DFT results

a perovskite cell of 8 BaTiO3 units with co-substitution of 2 Ba by Sr and 2 Ti by Hf (stress-free SQS, one configuration, sp. gr. Cm, pseudocubic c ≥ b ≥ a) was studied in PBEsol on r2SCAN+rVV10 geometries (remark: not checked against measurements), where its mean Born dynamical charge of titanium in the a direction equals 6.13 e, its avg. Ti Born effective charge (BEC, bb component) equals 6.13 e, its mean titanium Born dynamical charge along c equals 5.50 e, its mean Born dynamical charge of hafnium in the a direction equals 6.60 e, its avg. Hf Born effective charge (BEC, bb component) equals 6.60 e and its mean hafnium Born dynamical charge along c equals 5.98 e.